DFT results

Compound	Case	Functional	Remark	Quadrupole coupling C_Q of ⁷¹Ga [MHz]	Field-gradient asymmetry η
InGaZnO4 quenched into the amorphous state at 270 K ps⁻¹	Ga atom (bonded to 4 O; 3.56 Å from the defect) at an O vacancy holding one H (charge -1; as H on metal; the missing O was bonded to 2 In, 1 Ga and 1 Zn; nearest metals In at 1.9 Å, Ga at 1.9 Å, Zn at 2.0 Å, In at 2.7 Å and Ga at 3.6 Å)	r2SCAN	such values missed their lab check; a learned potential made the glass; it may ionize in a larger cell; metals trap two of the electrons, and in HSE06 such forms are almost never as stable as charge +1	9.8	0.21